Calculated properties

compound; symmetry; case; method; result; measured
LaRhCu; No. 62; -; r2SCAN, with independent particles; "365 nm k value of the film 2.86; n (film, λ = 365 nm) 2.33"; -
TiCo4Al3; R-3m; -; r²SCAN; K_0 174 GPa; -
Ba2YCu4O8; Cmmm; -; Meep, on r2SCAN; "extinction ratio of the wire-grid polariser at a wavelength of 365 nm 3.9 dB; WGP transmission T (λ = 365 nm) 68 %"; -
Gd₃YO₆; No. 148; temperature: 300; Boltzmann equation in the hybrid HSE06; "average phonon broadening relative to mode frequency at 300 K from the BTE with the HSE06 hybrid functional 1.83 %; relative coherence contribution to the lattice thermal conductivity at 300 K (BTE, HSE06) 4.09 %"; -
SrZnNi3O8; R-3m; temperature: 300; Boltzmann equation in PET-OMat, on a structure that the potential relaxed and DFT didn't; "off-diagonal fraction κ_OD/κ_L at 300 K (phonon Boltzmann transport, MLFF) 7.48 %; Γ_4ph/Γ_total of heat-carrying modes (300 K, BTE, ML potential) 3.3 %; Λ_50 at 300 K (phonon BTE, MLIP) 12.3 nm; κ_L along a at 300 K (MLIP, BTE) 6.20 W/m-K; κ_L along b at 300 K (BTE, MLIP) 6.20 W/m-K; κ_ph ∥ c (300 K, BTE, ML potential) 3.79 W/m-K"; -
Ba2SmSbO6; Fm-3m; -; r²SCAN; "volumetric mass density 6.86 g/cm3; signed distance to the hull of all other phases (positive above) -90 meV/atom"; density 6.901 g/cm³
LaRu2Si2; I4/mmm; -; r²SCAN; V/N 18 Å^3/atom; -
AlTi₃N₄; No. 221; -; r²SCAN; formation energy -1.7 eV atom⁻¹; -
Li₂CdGeO₄; No. 31; -; HSE06, on the structure from r2SCAN; high-frequency dielectric constant (HSE06) 3.13; -
Sr2Ag5Ga5; Pmmm; -; r²SCAN; "r2SCAN pairing gap variation over the Fermi surface, with spin-orbit correction if any 71 %; clean-limit London penetration depth (r2SCAN, with any spin-orbit correction) 45 nm; ξ_clean (r²SCAN, incl. spin-orbit coupling correction, if any) 315 nm; λ_ep⟨(ħω)²⟩ in r²SCAN, including any correction for spin–orbit coupling 81 meV²; logarithmic average phonon frequency ω_log in r2SCAN, including any spin-orbit correction 9.5 meV"; -
Ho₅Tl₂Sb₂; No. 64; -; r²SCAN; V/N 28 Å^3/atom; -
CaLaGe₂; No. 38; -; r²SCAN; magnetic moment per atom 0.0 μB per atom; -